With DFT (r2SCAN), we obtain for NaCaTmF6 in P3, #143 a hole mass (in the ab plane) of 11 m_e and a hole mass (along c) of 5.7 m_e.

Calculations on BaCa2F7 in C2/m, #12 with DFT (r2SCAN) yield a hole mass (at 18° from a) of 1.5 m_e, a hole mass (at 18° from the normal to the ab plane) of 15 m_e and a hole mass (along b) of 19 m_e.